Crystal  Symmetry  System  Method  Formation energy from the elements [eV per atom]
CuIn5S8  R-3m  -  HSEsol  -0.68
NaMn5Ir4As  P4/nmm  -  r²SCAN  -0.50
TlScSiS4  C2/m  -  r²SCAN  -1.24
Ru16Si16H  I4/mmm  non-spin-polarized  r²SCAN  -0.56
K4Ta2Se9  P-1  -  r²SCAN0  -1.13
Ni35IrTe24  Pm  -  r²SCAN  -0.14
Se2S6  Fddd  -  r²SCAN+rVV10  0.02
Mo8TcBi  Cmcm  non-spin-polarized  r²SCAN+rVV10  0.03
OsPPo  P21/c  -  r²SCAN  -0.23
NaCa2NiCl3  P4/mmm  -  r²SCANh  -1.50
NH4Mo6S12·3NH3  Pc  -  r²SCAN+rVV10  -0.67
SrCa2BiN  P4/mmm  -  GGA-PBEsol  -1.04